Calculated properties

We ran r2SCAN+rVV10 on Sr-substituted Pbca HfO₂ (antipolar orthorhombic), Sr/(all cations) = 3.12%, compensating O vacancy site fraction = 1.56% (clamped to the polar phase's (001) plane at +2% biaxial strain, in its own lowest orientation, one quasi-random Hf31SrO63 cell) and found that its effective coordination number of Sr is 6.3, its mean bond length of Sr is 2.480 Å, its effective coordination number of Hf is 6.7, its mean bond length of Hf is 2.140 Å, its effective coordination number of O is 3.4 and its mean bond length of O is 2.140 Å.